1. RbSrFe2Br8 [P1]: r2SCAN+U+rVV10 volume 34 Å³/atom
2. YbCoGaO4 [R3m, rhombohedral]: r2SCAN+U VB1–VB2 splitting in the spin channel of the VBM 0.00 eV
3. Ag3MnI2F6 [C2/m, monoclinic]: r2SCAN+U formation energy per atom -1.5 eV per atom
4. Zr6GaSb2 [P-62m]: r²SCAN wavelength of the dip in reflectivity 480 nm, reflectivity at the dip wavelength 40 %
5. ErHCl [R-3m, rhombohedral]: r2SCAN+rVV10 L* (CIELAB colour) 62, CIELAB a* -5, yellowness (b*) 4, C*_ab 7
6. Heusler ErPd2In: r²SCAN (remark: 4f levels left out) computed VBM–CBM gap 0.0 eV
7. bismuth-IV: r2SCAN+rVV10 density of states at the Fermi energy including spin-orbit interaction 0.51 per eV per atom
8. RbAg2TaS4 [Ama2, orthorhombic]: r2SCAN+rVV10 shifted to the HSE06 gap index of refraction along a at a wavelength of 589 nm 2.32, refractive index at 589 nm for light polarized along b 2.39, refractive index for 589 nm light polarised parallel to the c-axis 2.41